DFT results

crystal; space group; system; theory; remark; result; lab value
Cd5Ga3; Pmmm; (010) biaxial strain, ε = +1%; PET-MAD-S 1.6 (machine-learned potential); -; "energy difference ΔE with respect to the unstrained lattice 0.767 meV per atom; avg. in-plane stress (+ = tension) 0.590 GPa"; -
S2Sn; I-42d; -; GGA-PBE; -; static dielectric constant ε0 8.8; S2Sn (P-3m1): static permittivity = 17.8 (in the basal plane, infrared reflectivity)
N5Ti3V2; R-3m; -; r²SCAN; doubtful; electronic DOS in a window of about ±0.2 eV centered on the Fermi energy 0.491 states/eV per atom; -
CaCd2Cl8Mg; P2/m; +2.25% [010]/[100] shear strain; PBEsol+D3(BJ); -; electron effective mass m* 0.45 mₑ; -
LuNbO4; P21; -; GGA-PBEsol; -; electron effective mass m* 2.12 mₑ; -
B2 ClNa; Pm-3m; -; GGA-PBEsol; -; reciprocal of the direction-averaged inverse hole effective mass 1.280 mₑ; -
YTiFe4; F-43m; -; GGA-PBEsol; doubtful; ΔEf -0.17 eV atom⁻¹; -
L10 PtZn; -; (001) biaxial strain, ε = +2%; PET-OMat-S (machine-learned potential); -; "energy difference ΔE with respect to the unstrained lattice 5.906 meV per atom; avg. in-plane stress (+ = tension) 3.133 GPa"; -
GaGeO6Si; P2; -; MACE-MPA-0 (machine-learned potential); -; volume 16.7 Å3/atom; -
Ca2SnGeF8; P4mm; at 2 GPa; r²SCAN+rVV10; -; relative change in volume ΔV/V0 -4.375 %; -
AlIrPt; P3m1; -; PET-OMat-S (machine-learned potential); without LO-TO splitting; highest Γ-point phonon frequency 403 cm⁻¹; -
CuLuOsY; F-43m; -; PET-MAD-S 1.6 (machine-learned potential); -; incompressibility 105 GPa; -
CuLi2O8W2; P-1; +1.5% uniaxial strain parallel to [100]; revPBE; -; magnetization M 0.08 μB/atom; -
Cd2SeTe; P3m1; P = 2 GPa; DFT-LDA; -; volume 29.1 Å3/atom; -
GeO8Si2Sn; Pmmm; (001) biaxial strain, ε = +2%; GGA-PBEsol; -; "reciprocal of the direction-averaged inverse hole effective mass 1.462 mₑ; energy difference ΔE with respect to the unstrained lattice 14.91 meV per atom; avg. in-plane stress (+ = tension) 12.67 GPa"; -
Cd2Se2SnTe; P3m1; -; GGA-PBEsol; -; volume 25.1 Å3/atom; -